Calculated properties

## GeSnO4 (Cmmm)
DFT-PBEsol results
remark: without LO-TO splitting
highest-frequency Γ mode without LO–TO splitting: 773 1/cm

## cubic caesium lead bromide (Pm$\bar{3}$m), +4.5% [110]/[001] shear strain
DFT-PBEsol results
remark: without LO-TO splitting
highest-frequency Γ mode without LO–TO splitting: 95 1/cm

## Ga3PAs2 (P3m1), -0.75% biaxial strain in the (0001) plane
SevenNet-0 (machine-learned potential) results
remark: without LO-TO splitting
highest-frequency Γ mode without LO–TO splitting: 342 1/cm

## tetragonal TiTaO$_{4}$ (P$\bar{4}$m2)
DFT-PBEsol results
remark: without LO-TO splitting
highest-frequency Γ mode without LO–TO splitting: 694 1/cm

## Ga2AlAs2Sb (P3m1)
SevenNet-0 (machine-learned potential) results
remark: without LO-TO splitting
highest-frequency Γ mode without LO–TO splitting: 281 1/cm

## rhombohedral HfTaO$_{4}$ (R$\bar{3}$m)
MACE-MPA-0 (machine-learned potential) results
remark: without LO-TO splitting
highest-frequency Γ mode without LO–TO splitting: 529 1/cm

## tetragonal Al$_{4}$P$_{2}$AsSb (P$\bar{4}$2m)
DFT-PBE results
remark: without LO-TO splitting
highest-frequency Γ mode without LO–TO splitting: 390 1/cm

## cubic tungstia, uniaxial [110] strain of -1%
DFT-PBEsol results
remark: without LO-TO splitting
highest-frequency Γ mode without LO–TO splitting: 580 1/cm

## rhombohedral Zn$_{3}$InAlO$_{6}$ (R3m), uniaxial [0001] strain of +1%
DFT-PBEsol results
remark: without LO-TO splitting
highest-frequency Γ mode without LO–TO splitting: 658 1/cm

## stannite-type Cu$_{2}$HgGeS$_{4}$
DFT-r2SCAN results
remark: without LO-TO splitting
highest-frequency Γ mode without LO–TO splitting: 373 1/cm

## rhombohedral Sb$_{2}$STe$_{2}$ (R3m), pressure: 6 GPa
PBE+D3(BJ) results
remark: without LO-TO splitting
highest-frequency Γ mode without LO–TO splitting: 227 1/cm

## trigonal InGaSb$_{2}$ (P3m1)
DFT-PBEsol results
remark: without LO-TO splitting
highest-frequency Γ mode without LO–TO splitting: 206 1/cm

## monoclinic CaGe$_{2}$SiS$_{5}$ (Cm)
MACE-MPA-0 (machine-learned potential) results
remark: without LO-TO splitting
highest-frequency Γ mode without LO–TO splitting: 354 1/cm

## monoclinic ZrGe$_{2}$Si$_{3}$N$_{8}$ (Pm)
MACE-MPA-0 (machine-learned potential) results
remark: without LO-TO splitting
highest-frequency Γ mode without LO–TO splitting: 896 1/cm

## WTiSeTe3 (P3m1), at 2 GPa
rev-vdW-DF2 results
remark: without LO-TO splitting
highest-frequency Γ mode without LO–TO splitting: 311 1/cm

## orthorhombic GeSi$_{3}$O$_{8}$ (Pmmm), +0.75% [001]/[100] shear strain
rigid-ion Morse (force field) results
remark: without LO-TO splitting
highest-frequency Γ mode without LO–TO splitting: 1023 1/cm